Calculated properties

AlB2-type MgB2 in P6/mmm | r2SCAN+rVV10 | density 2.67 g/cm³ | cohesive energy 4.99 eV/atom | states at Fermi level 0.217 per eV per atom [experimental value: density 2.633 g/cm³ (AlB2 type, powder, calculated from lattice constants, X-ray), cohesive energy 323.3 kcal/mol (derived from formation enthalpy at 298 K)]
LaWBO6 in P21 | r²SCAN | density 6.18 g/cm³ | energy above competing phases 3 meV/atom | cohesive energy 6.81 eV/atom
Pt3O4 in Pm-3n | r²SCAN | density 12.32 g/cm³ | energy above competing phases -40 meV/atom | cohesive energy 4.63 eV/atom | states at Fermi level 0.61 per eV per atom [experimental value: Pt3O4 (cubic): density 12.3 g/cm³]
Pb7In16HfO40 in Fmm2 | r²SCAN | density 7.15 g/cm³ | energy above competing phases 48 meV/atom | cohesive energy 4.36 eV/atom
Ag3SnSe4 in I-42m | r2SCAN+rVV10 | density 5.89 g/cm³ | energy above competing phases 48 meV/atom | cohesive energy 3.17 eV/atom | states at Fermi level 0.66 per eV per atom
Sb8Se3 in R-3m | r²SCAN | density 6.02 g/cm³ | energy above competing phases 21 meV/atom | cohesive energy 2.65 eV/atom | states at Fermi level 0.06 per eV per atom
LaBiSe in P4/nmm | r2SCAN+rVV10 | density 8.07 g/cm³ | energy above competing phases -73 meV/atom | cohesive energy 4.84 eV/atom | states at Fermi level 0.06 per eV per atom
K2Pb(SeO4)2 in R-3m | r2SCAN+rVV10 | density 4.91 g/cm³ | energy above competing phases -30 meV/atom | cohesive energy 3.94 eV/atom